Crystal & Space group & Case & Method & Remark & ⁶⁷Zn quadrupolar coupling constant C$_Q$ [MHz] & Atomic spin population (Voronoi partitioning) [electrons] \\
\hline
wurtzite zinc oxide & P6$_3$mc & Os-for-Zn substitution, charge +1, spin 3/2, about Cs symmetry, nucleus: Zn with 4 O at 1.95 to 1.97 Å, 3.53 Å from the atom with the most spin, mean of 2 alike & r²SCAN on HSE06 geometries & the ground state is unsure & -3.18 & 0.010 \\